Computed values

wurtzite AlAs (P63mc), neutral As vacancy, 48-atom cell by PBEsol (remark: doubtful: the moment doesn't fit the electron count, so bands are partly filled on this k-mesh) => M_tot per cell 0.750 μB, largest on-site spin moment 0.097 μB
Na (Im-3m), Ti substituting for Na, 1 in 32 by LDA (remark: doubtful) => M_tot per cell 3.642 μB
Co3B2O6 (Pnnm, #58), Ga_Co (site 2 of 2), sublattice concentration 1/12 by r2SCAN (remark: not the ground state) => M_tot per cell 32 μB, largest on-site spin moment 2.636 μB
thallium iodate (TlIO3) (R3m, #160), neutral I_Tl, simulation box of 45 atoms by r²SCAN+rVV10 => M_tot per cell 2 μB, largest on-site spin moment 1.199 μB
D019 InNi3, Sn_Ni, sublattice concentration 1/18 by r²SCAN+rVV10 (remark: doubtful) => M_tot per cell 0.000 μB
CdI3 (C2, #5), neutral V_I (site 1 of 4), simulation box of 32 atoms by PBEsol => M_tot per cell 1 μB, largest on-site spin moment 0.175 μB
PdSrF6 (R-3, #148), neutral Pd_i, simulation box of 32 atoms by r2SCAN => M_tot per cell 2 μB, largest on-site spin moment 0.668 μB
Ba2Mn2As2O (C2/m), neutral As vacancy, 28-atom cell by r²SCAN+rVV10 (remark: doubtful: the moment doesn't fit the electron count, so bands are partly filled on this k-mesh) => M_tot per cell 0.523 μB, largest on-site spin moment 3.924 μB
indium monophosphide (InP), Co_In, sublattice concentration 1/16 by TASK (remark: doubtful: the moment doesn't fit the electron count, so bands are partly filled on this k-mesh) => M_tot per cell 2.889 μB, largest on-site spin moment 2.246 μB
Fe2KRbSe4 (C2, #5), Sb_Se (5-fold site), sublattice concentration 1/16 by mTASK => M_tot per cell 1 μB, largest on-site spin moment 3.732 μB
Cd2KF5 (Immm, #71), S_F (3-fold site), sublattice concentration 1/20 by r2SCAN => M_tot per cell 1 μB, largest on-site spin moment 0.606 μB
GaRbFr2F6 (Fm-3m, #225), Ge_Ga, sublattice concentration 1/4 by SCAN+rVV10 => M_tot per cell 0.998 μB, largest on-site spin moment 0.405 μB
BaB2VO6 (R-3, #148), Ge_B, sublattice concentration 1/8 by TM => M_tot per cell 5 μB, largest on-site spin moment 1.480 μB
spinel trigermanium tetranitride, Na_Ge (6-fold site), sublattice concentration 1/12 by PBEsol (remark: doubtful: the moment doesn't fit the electron count, so bands are partly filled on this k-mesh) => M_tot per cell 1.173 μB, largest on-site spin moment 0.305 μB
Ba3PAs (Cmmm, #65), Sn_As (4-fold site), sublattice concentration 1/6 by SOGGA (remark: doubtful: the moment doesn't fit the electron count, so bands are partly filled on this k-mesh) => M_tot per cell 0.756 μB, largest on-site spin moment 0.205 μB
TaZrO4 (P-1, #2), Ti_Zr, sublattice concentration 1/6 by HSE06 (remark: doubtful) => M_tot per cell 0.068 μB
RuTi2Sr3O9 (Cmmm, #65), substitutional vanadium impurity at the Ti site, sublattice concentration 1/4 by HSE06 (remark: doubtful) => M_tot per cell 3 μB, largest on-site spin moment 1.451 μB
Cr2NiAg2Se6 (C2/m, #12), neutral Ni_Cr, simulation box of 33 atoms by HSE06 => M_tot per cell 1.508 μB, largest on-site spin moment 3.112 μB
potassium manganese trichloride (KMnCl3) (I4/mcm, #140), S_Cl (2-fold site), sublattice concentration 1/24 by r2SCAN => M_tot per cell 1 μB, largest on-site spin moment 4.502 μB
nickel orthogermanate (Ni2GeO4) (Fd-3m, #227), Rh_Ni, sublattice concentration 1/8 by PBEsol => M_tot per cell 13 μB, largest on-site spin moment 1.516 μB
BaAl2Se2Te2 (Cccm), P substituting for Se, 1 in 8 by LDA (remark: doubtful: the moment doesn't fit the electron count, so bands are partly filled on this k-mesh) => M_tot per cell 0.859 μB, largest on-site spin moment 0.491 μB
Co5RhTi2 (I4/mmm, #139), Al_Co (next to 8 Co and 4 Ti), sublattice concentration 1/20 by PBEsol (remark: doubtful) => M_tot per cell 3.064 μB
copper(II) tantalate (CuTa2O6) (Immm, #71), Sn_Ta, sublattice concentration 1/8 by EV93 (remark: doubtful: the moment doesn't fit the electron count, so bands are partly filled on this k-mesh) => M_tot per cell 2.007 μB, largest on-site spin moment 0.606 μB
FeMgPO5 (P1, #1), neutral V_Fe, simulation box of 32 atoms by r2SCAN => M_tot per cell 4 μB, largest on-site spin moment 3.128 μB